Calculated properties

crystal, space group, system, method, remark, result
TaLi₇O₆, "R3, #146", -, DFT-PBEsol, -, volume 9 Å³/atom
Ni₃IrGeSi₃, "Pm, #6", -, PET-OMat-S (machine-learned potential), -, energy of formation -0.5 eV/atom
Ni₃PtSi₄, "Pm, #6", +0.5% equibiaxial strain in (001), DFT-PBEsol, -, longest distance from Ni to its first shell of neighbours 2.755 Å; strain normal to the (001) plane -0.527 %
Cu2Mn2AsSb, P4mm, +2.4% uniaxial strain along [001], DFT (LDA), not the ground state, net moment 1.2 μB/atom